DFT results

compound & space group & system & functional & remark & smallest-magnitude principal value of the ⁵⁵Mn hyperfine tensor [MHz] & intermediate-magnitude principal value of the ⁵⁵Mn hyperfine tensor [MHz] & strongest principal component of the manganese-55 hyperfine interaction [MHz] & core-polarization contribution to the ⁵⁵Mn isotropic hyperfine constant [MHz] \\
\hline
wurtzite AlN & P6₃mc & Mn incorporated on the Al sublattice (Mn_Al), charge -1, spin 5/2, about C3v symmetry, nucleus: Mn with 4 N at 2.06 to 2.08 Å, part of the defect and with the most spin & DFT-HSE06 & transition-metal guests' couplings missed their lab check; the orbital term is left out, and may be large & -107 & -107 & -107 & -222 \\